Calculated properties

compound	case	theory	remark	result
rhombohedral perovskite LaAlO3	complex formed by a H interstitial defect and a H interstitial defect, charge 0, Ci symmetry, local vibrational mode: the 2nd highest of 5, a hindered rotation of H2, far from harmonic	RPBE at r²SCAN's lattice	-	harmonic wavenumber 1758 cm-1
a single W adatom on Rh(111) with a quarter monolayer of C	-	PBEsol	not checked against measurements; the search for paths was incomplete; the adatom is metastable, as it's lower once it enters or rearranges the surface; it may sink or react before it hops; the added element's arrangement is assumed	minimum activation energy for surface diffusion by hopping 1.328 eV
In_Hf defect near the interface between amorphous HfO2 and the amorphous InGa3Zn2O8 beneath it	located 0.4 Å from interface 1 within amorphous HfO2, 6 O nearest neighbours, EF at VBM(a-InGa3Zn2O8), μ referenced to tetragonal In, hcp Hf	HISS	one site in one model; not converged with the cell's size; a hybrid's energy for a metal is a doubtful reference; not checked against measurements	E_form(q = +1) 5.24 eV
rutile SnO2	complex formed by N on the O site and N on the O site, charge +1, spin 1/2, about C1 symmetry, nucleus: Sn with 5 O at 2.05 to 2.07 Å and 1 N at 2.23 Å, 3.24 Å from the atom with the most spin	HSE06	this charge is never the stable one	Voronoi atomic spin population ρ 0.028 electrons; integrated s spin density inside the atomic PAW sphere 0.015 electrons; atomic p spin population ρp (PAW sphere) 0.016 electrons; d-orbital spin population in the atom's PAW sphere 0.011 electrons; Nf↑ − Nf↓ in the atom's PAW sphere 0.001 electrons
amorphous oxide with a metal composition of In:Ga:Zn = 1:3:6	O atom (neighbours Ga at 1.83 Å (which has 4 O), Ga at 1.84 Å (4 O), Zn at 1.99 Å (4 O)), defect-free quenched configuration #7, spectral broadening 1 eV, measured ZnO peak used as the energy calibration standard	r²SCAN with half a core hole	not checked against measurements; a learned potential made the glass	O K-edge absorption intensity at the top of peak 1 of 3 (as a cross section) 1.11 Mb; σ_abs at O K-edge peak 2 of 3 1.11 Mb; O K-edge absorption cross section at the 3rd of 3 peaks 1.08 Mb
gaseous SnH2(vinyl)	name: dihydrido(vinyl)tin	G0W0@ωB97X-D3(BJ)//ωB97X-D3(BJ)	not checked against measurements	electron binding energy of occupied level 7, numbered downward from the highest with degenerate levels taken together 14.1 eV; electron binding energy of occupied level 8, numbered downward from the highest with degenerate levels taken together 15.4 eV; electron binding energy of occupied level 9, numbered downward from the highest with degenerate levels taken together 16.4 eV; electron binding energy of occupied level 10, numbered downward from the highest with degenerate levels taken together 16.7 eV; electron binding energy of occupied level 11, numbered downward from the highest with degenerate levels taken together 19.1 eV; electron binding energy of occupied level 12, numbered downward from the highest with degenerate levels taken together 24.3 eV
the aqueous cleavage of the Si-Cl bond of Si(SiH3)3-Cl (a cluster model of silicon after a halogen's etch) by water	no further explicit waters, etchant at 1 mol/L, direct path with no adduct	LC-ωPBE-D3(BJ)/SMD//B3LYP-D4	this method missed its lab check	Gibbs free energy of the reactant complex relative to the separated reactants at 25 °C 17.0 kJ/mol; ΔG‡ relative to separated reactants (Si-O forming, Si-Cl breaking, H transfer, 25 °C) 113.4 kJ/mol; ΔGPC relative to isolated reactants (T = 25 °C) 35.3 kJ/mol
pristine anatase TiO2(101)	C atom (bonded to 3 H and O) of intact adsorbed SiMe3(OMe), adsorbed at a surface density of 0.86 × 10¹⁴ per cm²	PBEsol ΔSCF on r²SCAN+rVV10 geometries	its lab check passed, but had no case like this	C 1s binding energy (referenced to the vacuum level of the adsorbate-free surface, calibrated to one measured line) 291.85 eV
gaseous Rh(iPr-amd)(C2H4)⁺	doublet, cation of: (N,N'-diisopropylacetamidinato)(ethylene)rhodium	ωB97X-D3(BJ)	-	ZPE correction 8.191 eV
N on Si's site near the interface of SiO2 on Si0.75Ge0.25(001) strained to Si	3.8 Å from interface 1 on the Si0.75Ge0.25 side	r2SCAN	one site in one model; shallow levels aren't counted	charge state with minimum formation energy at the Si0.75Ge0.25 VBM 0.00 e; lowest-energy charge state with the Fermi level at the Si0.75Ge0.25 CBM -1 e
amorphous Ga2O3	O atom (bonded to 3 Ga; 3.49 Å from the defect) at interstitial H (charge -1; as H on metal; nearest metals Ga at 1.6 Å, Ga at 2.3 Å, Ga at 3.0 Å, Ga at 3.1 Å and Ga at 3.2 Å)	LAK on r²SCAN geometries	such values missed their lab check; a learned potential made the glass; usually not the lowest form at this charge	¹⁷O quadrupolar coupling constant C_Q 2.21 MHz
baddeleyite (ZrO2)	complex formed by Cl on the O site and Y on the Zr site, charge -1, spin 1/2, on the O site with 3 Zr at a mean 2.09 Å, about C1 symmetry, nucleus: Zr with 6 O at 2.09 to 2.29 Å and 1 Cl at 2.46 Å, with the most spin	DD-PBE0 on HSE06 geometries	-	Voronoi atomic spin population ρ 0.387 electrons